Calculated properties

- orthorhombic LuH<sub>2</sub>O<sub>2</sub>Cl in Pnma, N<sub>O</sub> (site 2 of 2), with 6.25% nitrogen: hybrid DFT (HSE06) calculated widest gap near the Fermi level 2.991 eV, calculated gap between filled and empty levels 2.938 eV, net spin moment of the cell 1 μB
- monoclinic ordered In<sub>0.5</sub>Al<sub>0.5</sub>P in Pm, Pb<sub>In</sub> (site 3 of 3), on 1 of 6 sublattice sites: HSE12 calculated widest gap near the Fermi level 0.694 eV, calculated gap between filled and empty levels 0.000 eV [experiment: In0.5Al0.5P (alloy, F-43m): smallest direct gap = 2.61 eV (film, 6e+17 carriers per cm³, p-type cladding layer in laser structure, photoreflectance)]
- trigonal ordered GaP<sub>0.625</sub>As<sub>0.375</sub> in P3m1, Ge<sub>Ga</sub> (site 2 of 8), on 1 of 24 sublattice sites: hybrid DFT (HSE06) calculated widest gap near the Fermi level 0.976 eV, calculated gap between filled and empty levels 0.000 eV
- BaAgInP2 in C2/m, neutral In vacancy, 30-atom cell: hybrid DFT (HSE06) calculated widest gap near the Fermi level 0.612 eV, calculated gap between filled and empty levels 0.000 eV, net spin moment of the cell 1 μB, largest spin moment on one atom 0.203 μB
- monoclinic Ge<sub>4</sub>HfSnO<sub>8</sub> in P2/m: DD-RSH-CAM calculated widest gap near the Fermi level 3.038 eV, calculated gap between filled and empty levels 3.038 eV
- wollastonite-type calcium metagermanate, Au<sub>Ge</sub> (site 2 of 3), on 1 of 6 sublattice sites: DFT-PBEsol calculated widest gap near the Fermi level 1.877 eV, calculated gap between filled and empty levels 0.340 eV
- GeSiO4 in Pmmm, neutral Si vacancy (site 2 of 2), 48-atom cell: DD-RSH-CAM calculated widest gap near the Fermi level 2.900 eV, calculated gap between filled and empty levels 1.687 eV, net spin moment of the cell 4 μB, largest spin moment on one atom 0.788 μB
- monoclinic Sc<sub>2</sub>GaAlN<sub>4</sub> in P2/m: hybrid DFT (HSE06) calculated widest gap near the Fermi level 2.295 eV, calculated gap between filled and empty levels 2.295 eV
- tetragonal Sr<sub>2</sub>HFCl<sub>2</sub> in P-4m2, S<sub>Cl</sub>, on 1 of 16 sublattice sites: hybrid DFT (HSE06) calculated widest gap near the Fermi level 3.558 eV, calculated gap between filled and empty levels 1.583 eV, net spin moment of the cell 1 μB
- MgB4 in Pnma: r²SCAN+rVV10 calculated widest gap near the Fermi level 0.434 eV, calculated gap between filled and empty levels 0.434 eV
- triclinic ordered AlP<sub>0.5</sub>As<sub>0.5</sub> in P1, S<sub>As</sub> (site 4 of 4), on 1 of 8 sublattice sites: hybrid DFT (HSE06) calculated widest gap near the Fermi level 2.124 eV, calculated gap between filled and empty levels 0.000 eV
- monoclinic SrZnC<sub>2</sub>N<sub>4</sub> in P2<sub>1</sub>/m, Se<sub>N</sub> (site 2 of 3), on 1 of 16 sublattice sites: DFT-PBEsol (remark: doubtful) calculated widest gap near the Fermi level 1.114 eV